formula  symmetry  system  theory  lattice parameter along the a axis [angstrom]  lattice parameter b [angstrom]  c-axis length [angstrom]  D_calc [g/cc]  avg. NN distance r_NN [angstrom]  shortest bond length from Ag to its first coordination sphere [angstrom]
monoclinic AgCu5Sn2  Pm  uniaxial strain ε = +0.75% along [100]  LDA  4.865  4.270  5.463  9.703  2.596  2.623